Calculated properties

With r2SCAN+rVV10 on rescaled r2SCAN geometries, we obtain for S trapped at a vacancy of Si in IrSi (Pnma) (remark: not checked against measurements) a log10 of the vacancies per host atom needed to trap half of the S (100 °C) of -64.5, a log10 of the vacancies per host atom needed to trap half of the S (400 °C) of -36.1 and a log10 of the vacancies per host atom needed to trap half of the S (800 °C) of -23.0. Calculations on S trapped at a vacancy of C in TiC (Fm-3m) with r2SCAN+rVV10 on rescaled r2SCAN geometries (remark: not checked against measurements; the lowest interstitial has a host atom off its site, which may take a high barrier to reach; in the undisturbed crystal it would dissolve less, bind to vacancies much more strongly and perhaps move faster) yield a log10 of the vacancies per host atom needed to trap half of the S (100 °C) of -57.4, a log10 of the vacancies per host atom needed to trap half of the S (400 °C) of -31.3 and a log10 of the vacancies per host atom needed to trap half of the S (800 °C) of -19.1. Calculations on the V_N–S complex in dititanium nitride (#136) with PBEsol on rescaled r2SCAN geometries (remark: not checked against measurements; the lowest interstitial has a host atom off its site, which may take a high barrier to reach; in the undisturbed crystal it would dissolve less, bind to vacancies more strongly and perhaps move faster) yield a log10 of the vacancies per host atom needed to trap half of the S (100 °C) of -26.8, a log10 of the vacancies per host atom needed to trap half of the S (400 °C) of -14.7 and a log10 of the vacancies per host atom needed to trap half of the S (800 °C) of -9.0. Calculations on the V_Al–S complex in Ni2Al3 (#164) (the lowest of the inequivalent Al sites) with r2SCAN (remark: not checked against measurements; the lowest interstitial has a host atom off its site, which may take a high barrier to reach; in the undisturbed crystal it would dissolve less, bind to vacancies more strongly and perhaps move faster; includes the vacancy's move to another kind of site) yield a log10 of the vacancies per host atom needed to trap half of the S (100 °C) of -40.7, a log10 of the vacancies per host atom needed to trap half of the S (400 °C) of -22.8 and a log10 of the vacancies per host atom needed to trap half of the S (800 °C) of -14.5. With r2SCAN+rVV10 on rescaled r2SCAN geometries, we obtain for the V_Ni–S complex in trinickel silicide (#221) (remark: not checked against measurements; the small cell strains the interstitial, raising its energy) a log10 of the vacancies per host atom needed to trap half of the S (100 °C) of -51.7, a log10 of the vacancies per host atom needed to trap half of the S (400 °C) of -29.1 and a log10 of the vacancies per host atom needed to trap half of the S (800 °C) of -18.6.